tetragonal LiO₂ (I4/mmm) by HSE → calculated lowest direct bandgap 0.91 eV